DFT results

HSE run on CoPtF6 (R-3), +1.6% biaxial strain in the (10-10) plane, other dimensions held finished: magnetic moment = 0.38 μB/atom
optB86b-vdW run on NbCoNiAl (F-43m), at 4.5 GPa finished: magnetic moment = 0.18 μB/atom
GGA-PBEsol run on ErCu4Zn (F-43m) finished: magnetic moment = 0.44 μB/atom
r²SCAN+SOC run on CaMnTe2O8 (C2/m) finished: magnetic moment = 0.25 μB/atom
DFT-LDA run on VPt2Al (Fm-3m) finished: magnetic moment = 0.44 μB/atom
HSE12 run on rhombohedral LaFeO3 (R-3c), -1% uniaxial strain along [0001] finished: magnetic moment = 1.00 μB/atom [measured: unstrained LaFeO3 (orthorhombic perovskite, Pnma): saturation moment per atom 0.0088 μB (single crystal, in a saturating field, weak ferromagnetic moment of canted antiferromagnet)]
GGA-PBEsol run on WCrO4 (Immm) finished: magnetic moment = 0.00 μB/atom
r²SCAN run on MnAg2AuS4 (I-42m) finished: magnetic moment = 0.26 μB/atom
TASK run on Co2Pt2Al (C2/m) finished: magnetic moment = 0.83 μB/atom
rVV10 run on oxygen (P4_2/mnm) finished: magnetic moment = 1.00 μB/atom
optB88-vdW run on Mg2YCo2 (I4/mmm) finished: magnetic moment = 0.05 μB/atom
r²SCAN+rVV10 run on La2FeAlO6 (I4/m) (remark: not the ground state) finished: magnetic moment = 0.50 μB/atom
HSE03 run on PtCo2 (Cmcm) finished: magnetic moment = 1.57 μB/atom
WC run on Sr6AlFeO2 (Fm-3m), -1.5% uniaxial strain along [111] finished: magnetic moment = 0.19 μB/atom
MS-PBEl run on 1T-manganese diselenide (P-3m1), +2.25% biaxial strain in the (0001) plane finished: magnetic moment = 1.01 μB/atom [measured: MnSe2 (P-3m1): saturation moment per atom 1.3 μB (monolayer, film, approximate, MBE-grown on GaSe-seeded GaAs)]
GGA-PBEsol run on Co2Al2GaSi (Imma) finished: magnetic moment = 0.02 μB/atom
TASK run on CuCl3 (C2/m) (remark: not the ground state) finished: magnetic moment = 0.50 μB/atom
HISS run on tetragonal Heusler Rh2FeSb finished: magnetic moment = 0.92 μB/atom [measured: Rh2FeSb (phase not stated): saturation moment per atom 0.7 μB (77 K, in 7 kOe)]
AM05 run on L12 Pt3Fe finished: magnetic moment = 1.09 μB/atom [measured: Pt3Fe (disordered, Fm-3m): saturation moment per atom 1 μB (disordered by plastic deformation, 24.9 at.% Fe)]
r²SCAN run on HfMnAu4 (C2/m), +3% shear strain between [010] and [100] finished: magnetic moment = 0.74 μB/atom
r²SCAN+SOC run on MnPSe4 (P-1) finished: magnetic moment = 0.40 μB/atom
vdW-DF-cx run on Cu8Co (I4/mmm), on the lattice of Cu8Al finished: magnetic moment = 0.13 μB/atom
DFT-LDA run on CrIr3 (P2/m) (remark: not the ground state) finished: magnetic moment = 0.00 μB/atom
GGA-PBEsol run on AgCu2GaO4 (I-42m) finished: magnetic moment = 0.25 μB/atom
r²SCAN run on Mn4CoPd (P4/mmm) (remark: doubtful: it relaxed to a cell whose proportions differ from the given one's by over 8%) finished: magnetic moment = 3.03 μB/atom
r²SCAN run on CrWPt2 (C2/m) finished: magnetic moment = 0.65 μB/atom
HISS run on Y6Co4NiPd (I4/mmm), +1.2% uniaxial strain along [100] finished: magnetic moment = 0.21 μB/atom
r²SCAN+rVV10 run on Ra2LaFeO6 (Fm-3m) (remark: not the ground state) finished: magnetic moment = 0.30 μB/atom
WC run on BaNiBiO6 (P312) finished: magnetic moment = 0.11 μB/atom
HSE run on hexagonal Gd2O3 (P-3m1), -3.6% biaxial strain in the (10-10) plane, other dimensions held finished: magnetic moment = 2.80 μB/atom
optB86b-vdW run on TiVCo2Sb2 (P-4m2) finished: magnetic moment = 0.17 μB/atom
GGA-PBEsol run on Ca2VO3 (Immm), +1.6% uniaxial strain along [010] finished: magnetic moment = 0.00 μB/atom